First-principles data

At the r2SCAN level, rhombohedral La6RuPdPt2 in R3 shows a heat of formation of -0.73 eV atom⁻¹. At the r2SCAN+U+rVV10 level, monoclinic CuCdCl4 in C2/c shows a heat of formation of -1.03 eV atom⁻¹. According to r2SCAN, hexagonal La2CrAl3 in P6_3/mmc has a heat of formation of -0.39 eV atom⁻¹. At the r2SCAN+rVV10 level, orthorhombic sulfur monobromide (S2Br2) in Aea2 shows a heat of formation of -0.05 eV atom⁻¹. According to r2SCAN, hexagonal CeZnSi in P-6m2 has a heat of formation of -0.66 eV atom⁻¹. At the r2SCAN level, rhombohedral CeZr4S8 in R-3m shows a heat of formation of -1.96 eV atom⁻¹. According to r2SCAN, monoclinic SrIrAl11 in C2/m has a heat of formation of -0.27 eV atom⁻¹. At the r2SCAN level, monoclinic K3Pm2SmO6 in C2/m shows a heat of formation of -2.89 eV atom⁻¹. At the r2SCAN+rVV10 level, orthorhombic Cs2CuNbTe4 in Fddd shows a heat of formation of -0.82 eV atom⁻¹. According to r2SCAN, monoclinic RbPb2BiO4 in C2 has a heat of formation of -1.32 eV atom⁻¹. According to r2SCAN, orthorhombic Sc6PS4 in Cmcm has a heat of formation of -1.85 eV atom⁻¹. At the r2SCAN+U level, monoclinic Ca2CoSbO6 in P2_1/c shows a heat of formation of -2.30 eV atom⁻¹. At the r2SCAN level, monoclinic Sr3Ag4Zn2 in C2/m shows a heat of formation of -0.27 eV atom⁻¹. According to r2SCAN+U, CaY2VO6 in P1 has a heat of formation of -3.35 eV atom⁻¹. According to r2SCAN+rVV10, orthorhombic Cs2PtTe2 in Immm has a heat of formation of -0.98 eV atom⁻¹. According to r2SCAN+rVV10, monoclinic ammonium lithium monofluorophosphate (NH4LiPO3F) in P2_1/c has a heat of formation of -1.68 eV atom⁻¹.